Q: What does r²SCAN give for SrCa₂LaIr in P4/mmm?
A: The volume is 37.0 Å³/atom.

Q: What does r2SCAN+SOC give for HfRhPtZn in I-4m2?
A: The volume is 15.5 Å³/atom.